Simulation summary

InBiS₂ (No. 11), anion: S | r2SCAN+rVV10 | energy change on hydrolysis to give H₂S 0.03 eV per H₂O
tetragonal SiS₂ (No. 122), anion: S | DFT-r2SCAN | energy change on hydrolysis to give H₂S -1.23 eV per H₂O